Simulation summary

Compound; System; Theory; Remark; Thermochemical threshold energy at 0 K [eV]
gas-phase ion-pair formation e⁻ + VO(OMe) → V(OMe)⁺ + O⁻ + e⁻; -; B2GP-PLYP-D3(BJ)//ωB97X-D3(BJ); not checked against measurements; 11.66
the gas-phase ion-pair formation e⁻ + Si(nPr)Cl3 → Si(nPr)Cl2⁺ + Cl⁻ + e⁻; -; ωB97M-V//ωB97X-D3(BJ); not checked against measurements; 8.17
dissociative electron attachment to gas-phase LuOCl yielding O⁻ and LuCl; -; ωB97M-V//ωB97X-D3(BJ); not checked against measurements; 3.94
electron-impact fragmentation of Sn(NCO)₄ gas into the positive ion Sn(NCO)₃⁺ and the negative ion NCO⁻; -; r2SCAN-D4//ωB97X-D3(BJ); not checked against measurements; 8.65
process TaF₅(g) + e⁻ → TaF₄(g) + F⁺(g) + 2e⁻; -; r2SCAN-D4//ωB97X-D3(BJ); not checked against measurements; 23.62
gas-phase dissociative ionization e⁻ + AlH2(NHMe) → AlH(NHMe) + H⁺ + 2 e⁻; -; ωB97M-V//ωB97X-D3(BJ); not checked against measurements; 17.18
the gas-phase dissociative ionization e⁻ + LaCl3(C2H4) → LaCl2(C2H4)⁺ + Cl + 2 e⁻; -; ωB97M-V//ωB97X-D3(BJ); not checked against measurements; 10.92
gas-phase dissociative electron attachment e⁻ + 1-C4H8 → allyl⁻ + CH3; parent molecule: 1-butene, allyl: allyl radical; r2SCAN-D4//ωB97X-D3(BJ); not checked against measurements; 2.39
the gas-phase dissociative ionization e⁻ + WCp(CO) → WCp + CO⁺ + 2 e⁻; -; B2GP-PLYP-D3(BJ)//ωB97X-D3(BJ); "not checked against measurements; a ground state's spin is unsure; a structure keeps a stray imaginary mode"; 16.30
the gas-phase ion-pair formation e⁻ + WOCl4(PMe3) → WOCl3(PMe3)⁺ + Cl⁻ + e⁻; -; PBE0-D3(BJ)//ωB97X-D3(BJ); not checked against measurements; 5.98
dissociative electron attachment to gas-phase InCl₃ yielding Cl⁻ and InCl₂; -; CCSD(T)//ωB97X-D3(BJ); not checked against measurements; 0.15
the gas-phase dissociative electron attachment e⁻ + InH2(NHtBu) → InH(NHtBu) + H⁻; -; ωB97M-V//ωB97X-D3(BJ); not checked against measurements; 2.32
gas-phase dissociative electron attachment e⁻ + SiMe3(nBu) → SiMe3⁻ + nBu; -; B2GP-PLYP-D3(BJ)//ωB97X-D3(BJ); not checked against measurements; 2.97
gas-phase dissociative attachment (e + Bi(SiH₃) → SiH₃ + Bi⁻); -; r2SCAN-D4//ωB97X-D3(BJ); not checked against measurements; 0.82
gas-phase dissociative electron attachment e⁻ + Sn(OH)(dmamp) → Sn(OH) + dmamp⁻; dmamp: 1-dimethylamino-2-methyl-2-propoxo; PBE0-D3(BJ)//ωB97X-D3(BJ); not checked against measurements; 2.22
the gas-phase dissociative ionization e⁻ + Ni(CO)2(PH3) → Ni(CO)2 + PH3⁺ + 2 e⁻; -; ωB97M-V//ωB97X-D3(BJ); not checked against measurements; 10.93
the gas-phase dissociative ionization e⁻ + TiClBr → TiCl + Br⁺ + 2 e⁻; -; B2GP-PLYP-D3(BJ)//ωB97X-D3(BJ); not checked against measurements; 16.11
the gas-phase ion-pair formation e⁻ + In(O2CH)2 → In(O2CH)⁺ + O2CH⁻ + e⁻; -; B2GP-PLYP-D3(BJ)//ωB97X-D3(BJ); not checked against measurements; 7.79
gas-phase ion-pair formation e⁻ + ZnMe(vinyl) → ZnMe⁺ + C2H3⁻ + e⁻; -; B2GP-PLYP-D3(BJ)//ωB97X-D3(BJ); not checked against measurements; 10.10
the gas-phase dissociative ionization e⁻ + SiBr3 → SiBr2 + Br⁺ + 2 e⁻; -; CCSD(T)//ωB97X-D3(BJ); not checked against measurements; 13.78
dissociative attachment of a free electron to SbOF₃ (gas phase, products SbOF₂⁻ and F); -; B2GP-PLYP-D3(BJ)//ωB97X-D3(BJ); not checked against measurements; -0.21
the gas-phase ion-pair formation e⁻ + SnH2Me → SnHMe⁺ (rearranged) + H⁻ + e⁻; -; B2GP-PLYP-D3(BJ)//ωB97X-D3(BJ); not checked against measurements; 8.49
the gas-phase dissociative ionization e⁻ + disilazane → SiH3NH + SiH3⁺ + 2 e⁻; -; ωB97M-V//ωB97X-D3(BJ); not checked against measurements; 12.63
gas-phase ion-pair formation e⁻ + PhNHMe → C7H8N⁺ (SMILES C[N]c1ccccc1) + H⁻ + e⁻; parent molecule: N-methylaniline; ωB97M-V//ωB97X-D3(BJ); not checked against measurements; 10.62
dissociative attachment of a free electron to RuF₂Cl₂ (gas phase, products RuF₂Cl⁻ and Cl); -; ωB97M-V//ωB97X-D3(BJ); "not checked against measurements; a ground state's spin is unsure"; -1.12
gas-phase dissociative ionization e⁻ + Fe(CO)4(SMe2) → Fe(CO)4 + Me2S⁺ + 2 e⁻; -; r2SCAN-D4//ωB97X-D3(BJ); "not checked against measurements; the double hybrid and the other functionals disagree; a ground state's spin is unsure"; 9.81
gas-phase dissociative ionization e⁻ + HfCpMe3 → HfMe3⁺ + Cp + 2 e⁻; -; r2SCAN-D4//ωB97X-D3(BJ); not checked against measurements; 10.67
the gas-phase dissociative ionization e⁻ + GeCl3(OEt) → GeCl3 + OEt⁺ (rearranged) + 2 e⁻; -; B2GP-PLYP-D3(BJ)//ωB97X-D3(BJ); not checked against measurements; 10.02
gas-phase dissociative electron attachment e⁻ + Ru(CO)3(NCMe) → Ru(CO)3⁻ + MeCN; NCMe: acetonitrile; PBE0-D3(BJ)//ωB97X-D3(BJ); not checked against measurements; -0.35
the gas-phase dissociative ionization e⁻ + MoCl(CO)2 → Mo(CO)2⁺ + Cl + 2 e⁻; -; r2SCAN-D4//ωB97X-D3(BJ); "not checked against measurements; a ground state's spin is unsure"; 11.64
dipolar dissociation (DD) channel e⁻ + CF₃CH₂OCF₂CHF₂ → H⁻ + [CHF₂CF₂OCHCF₃]⁺ + e⁻ (gas phase); parent molecule: 1,1,2,2-tetrafluoroethyl 2,2,2-trifluoroethyl ether; ωB97M-V//ωB97X-D3(BJ); not checked against measurements; 11.78
PbH(g) + e⁻ → Pb⁻(g) + H(g); -; ωB97M-V//ωB97X-D3(BJ); not checked against measurements; 1.56